Ge₂O₃F₂ [P1̄, #2] was studied in DFT (r2SCAN), where its rms displacement at 298 K (F, a) equals 0.079 Å, its rms displacement at 298 K (F, b) equals 0.078 Å and its rms displacement at 298 K (F, c) equals 0.076 Å.

GaFeTeO₆ [P3̄1c, #163] was studied in r2SCAN+U, where its rms displacement at 298 K (Fe, c) equals 0.063 Å, its rms displacement at 298 K (Fe, perpendicular to c) equals 0.065 Å, its rms displacement at 298 K (Ga, c) equals 0.076 Å, its rms displacement at 298 K (Ga, perpendicular to c) equals 0.055 Å, its rms displacement at 298 K (Te, c) equals 0.055 Å and its rms displacement at 298 K (Te, perpendicular to c) equals 0.048 Å.

Zr₆FeCl₁₄ [Cmce, #64] was studied in r2SCAN+rVV10, where its rms displacement at 298 K (Fe, a) equals 0.086 Å, its rms displacement at 298 K (Fe, b) equals 0.085 Å, its rms displacement at 298 K (Fe, c) equals 0.084 Å, its rms displacement at 298 K (Zr, a) equals 0.102 Å, its rms displacement at 298 K (Zr, b) equals 0.100 Å and its rms displacement at 298 K (Zr, c) equals 0.100 Å.

Within r2SCAN+rVV10, ordered Ba₀.₈Ca₀.₂Te [R3̄m, #166] is found to have a rms displacement at 298 K (Ba, c) of 0.111 Å, a rms displacement at 298 K (Ba, perpendicular to c) of 0.108 Å, a rms displacement at 298 K (Ca, c) of 0.115 Å, a rms displacement at 298 K (Ca, perpendicular to c) of 0.120 Å, a rms displacement at 298 K (Te, c) of 0.110 Å and a rms displacement at 298 K (Te, perpendicular to c) of 0.110 Å.

sodium tetrafluoroberyllate [P2₁/c, #14] was studied in DFT (r2SCAN), where its rms displacement at 298 K (Na, a) equals 0.117 Å, its rms displacement at 298 K (Na, b) equals 0.124 Å, its rms displacement at 298 K (Na, c) equals 0.124 Å, its rms displacement at 298 K (Be, a) equals 0.108 Å, its rms displacement at 298 K (Be, b) equals 0.108 Å and its rms displacement at 298 K (Be, c) equals 0.110 Å.

Within r2SCAN+rVV10, In₂Sr₃As₄ [Pnnm, #58] is found to have a rms displacement at 298 K (Sr, a) of 0.126 Å, a rms displacement at 298 K (Sr, b) of 0.100 Å, a rms displacement at 298 K (Sr, c) of 0.095 Å, a rms displacement at 298 K (In, a) of 0.104 Å, a rms displacement at 298 K (In, b) of 0.093 Å and a rms displacement at 298 K (In, c) of 0.099 Å.

Within r2SCAN+rVV10, InOCl [Pmmn] is found to have a rms displacement at 298 K (In, a) of 0.075 Å, a rms displacement at 298 K (In, b) of 0.073 Å, a rms displacement at 298 K (In, c) of 0.110 Å, a rms displacement at 298 K (O, a) of 0.084 Å, a rms displacement at 298 K (O, b) of 0.073 Å and a rms displacement at 298 K (O, c) of 0.117 Å.

Within DFT (r2SCAN), Ti₂SrO₅ [Cmcm, #63] is found to have a rms displacement at 298 K (O, a) of 0.089 Å, a rms displacement at 298 K (O, b) of 0.088 Å and a rms displacement at 298 K (O, c) of 0.089 Å.